Calculated properties

We ran r²SCAN on LiAc2HS3 (Immm) and found that its VB1–VB2 splitting is 1.26 eV.
We ran r²SCAN on TlYIn2O6 (#146) and found that its VB1–VB2 splitting is 0.00 eV.
When KGe3AsP2 (Pmc21) is calculated with r2SCAN+rVV10, the VB1–VB2 splitting is 0.00 eV.
When BaTe2 (#140) is calculated with r2SCAN+rVV10, the VB1–VB2 splitting is 1.07 eV.
When LaAlGeO5 (#15) is calculated with r²SCAN, the VB1–VB2 splitting is 0.01 eV.
We ran r2SCAN+rVV10 on C7H6Cl2O3S (#2) and found that its VB1–VB2 splitting is 0.21 eV.
When SrPb2CdCl8 (#10) is calculated with r2SCAN+rVV10, the VB1–VB2 splitting is 0.23 eV.
When CaMgSi (#11) is calculated with r²SCAN, the VB1–VB2 splitting is 0.01 eV.
We ran r²SCAN on Li2Ba2UO6 (#166) and found that its VB1–VB2 splitting is 0.00 eV.
When Ag2In2TeS3 (C2) is calculated with r2SCAN+rVV10, the VB1–VB2 splitting is 0.07 eV.
When half-Heusler LiCdAs is calculated with r²SCAN, the VB1–VB2 splitting is 0.00 eV.
When Tl2AuAsBr6 (#1) is calculated with r2SCAN+rVV10, the VB1–VB2 splitting is 0.56 eV.
When Na2TlBiSe4 (#10) is calculated with r2SCAN+rVV10, the VB1–VB2 splitting is 0.32 eV.
When Fr3KPo2 (#115) is calculated with r2SCAN+rVV10, the VB1–VB2 splitting is 0.05 eV.
We ran r2SCAN+rVV10 on C10H10Cl2N2O4 (#14) and found that its VB1–VB2 splitting is 0.00 eV.
We ran r²SCAN on Sc3Ag3Sb4 (#220) and found that its VB1–VB2 splitting is 0.00 eV.